DFT results

Compound	System	Functional	Remark	Result
Au(111)/CuAlSe2(103) stack	-	r²SCAN+rVV10 with HSE06 band edges	this method failed a lab check: a barrier's change between two metals on one substrate	n-type SBH 1.40 eV; p-type SBH 0.91 eV
TiAl3(001)/CuGaO2(01-12) stack	-	r²SCAN+rVV10 with HSE06 band edges	this method failed a lab check: a barrier's change between two metals on one substrate	n-type SBH 1.19 eV; p-type SBH 1.25 eV
TiSe(10-10)/MgO(100) stack	-	r²SCAN+rVV10 with HSE06 band edges	this method failed a lab check: a barrier's change between two metals on one substrate	n-type SBH 4.48 eV; p-type SBH 2.22 eV
Cl interstitial at the MoSi2(001)/Si(110) interface	1.59×10¹⁴ atoms/cm²	HSE06	another sort of site lies lower; a lone dopant may differ; an idealized interface; the same calculation in r2SCAN failed its lab check	Schottky barrier height for electrons 0.46 eV; φB,p 0.69 eV
gallium replacing silicon at the interface between type-B CoSi2(111) and Si(111)	1.95×10¹⁴ atoms/cm²	r2SCAN	an idealized interface; this method failed its lab check	Schottky barrier height for electrons 0.58 eV; φB,p 0.20 eV
Ta(100)/tetragonal HfO2(001) stack	-	r²SCAN+rVV10 with HSE06 band edges	this method failed a lab check: a barrier's change between two metals on one substrate	n-type SBH 1.78 eV; p-type SBH 4.53 eV
Pt on InGaP2(110)	-	r²SCAN with HSE06 band edges	this method failed a lab check: a barrier's change between two contacts on one III–V crystal; this method failed a lab check: a barrier's change between two nitrides or other such compounds on Si or Ge	n-type SBH 0.99 eV; p-type SBH 0.74 eV
Au(111)/TeO2(101) (paratellurite structure) stack	-	r²SCAN+rVV10 with HSE06 band edges	-	n-type SBH 1.82 eV